DFT results

[r²SCAN] B3HfPt11 (P-6m2): formation energy = -0.39 eV per atom
[r²SCAN] cristobalite O2Si (P4_12_12): formation energy = -3.01 eV per atom [measured: formation enthalpy = -909 kJ/mol, or -3.14 eV/atom (α-cristobalite, 298 K)]
[r²SCAN] Ba3O12PbSn4 (R3m): formation energy = -2.23 eV per atom
[r2SCAN+rVV10] AsGa3Ge2Mo3 (Fdd2): formation energy = -0.16 eV per atom
[r²SCAN] hexagonal ZrO (P-62m): formation energy = -2.90 eV per atom
[r²SCAN] Al2AsIr3KNiPdSbZr2 (P3m1): formation energy = -0.85 eV per atom
[r²SCAN] Mo16N21 (P-62m): formation energy = -0.52 eV per atom
[r²SCAN] AsFePSi (Pnma): formation energy = -0.15 eV per atom
[r²SCAN] Na2RuNbO6 (I212121): formation energy = -1.97 eV per atom
[r2SCAN+U] Mo3O12Rh2 (C2/c): formation energy = -1.62 eV per atom
[r²SCAN] Hf2Si3V2 (P2_1/c): formation energy = -0.79 eV per atom
[r2SCAN+rVV10] AlCuK2Te4Zn (I222): formation energy = -0.75 eV per atom
[r2SCAN+U] Cu16O32TaY7 (P1): formation energy = -1.88 eV per atom
[r²SCAN] Pt2Cu3 (R-3m): formation energy = -0.14 eV per atom
[r²SCAN] Hf12Mo4N24Sc7Ti (C2): formation energy = -1.81 eV per atom
[r²SCAN] HPd4Sn4Te4 (R3), without spin polarization: formation energy = -0.30 eV per atom
[r2SCAN+rVV10] Be4O7SnSr (P6_3mc): formation energy = -2.88 eV per atom
[r2SCAN+rVV10] GeHfNa2O5 (Cmc2_1): formation energy = -2.60 eV per atom
[r²SCAN] NaMnW2O8 (P-1): formation energy = -2.26 eV per atom
[r²SCAN] AcFe9Si4 (I4/mcm): formation energy = -0.26 eV per atom
[r²SCAN] BiNb6Te (Pm-3): formation energy = -0.14 eV per atom
[r²SCAN] Bi3N6Nb8 (P-3): formation energy = -0.84 eV per atom
[r²SCAN] B36V17 (P6/mmm), without spin polarization: formation energy = -0.74 eV per atom
[r²SCAN] IO3Rb (R3m): formation energy = -1.01 eV per atom
[r2SCAN+rVV10] SiTe4V2 (P-1): formation energy = -0.41 eV per atom
[HSE] Ba3OSe2 (P4/nmm): formation energy = -2.35 eV per atom
[r²SCAN] MoN8Ti7 (Immm): formation energy = -1.74 eV per atom
[r2SCAN+rVV10] high-temperature monoclinic BiO4P: formation energy = -2.14 eV per atom [measured: BiO4P (monoclinic, P21/c): formation enthalpy = -1173 kJ/mol]
[r2SCAN+rVV10] scheelite GeHfO4: formation energy = -2.90 eV per atom
[r2SCAN+rVV10] Br4CsTb (P-1): formation energy = -2.14 eV per atom
[r2SCAN+rVV10] CoSb2Sr2 (I-42d): formation energy = -0.76 eV per atom
[rev-vdW-DF2] CuIn2Pd (P6_3/mmc): formation energy = -0.15 eV per atom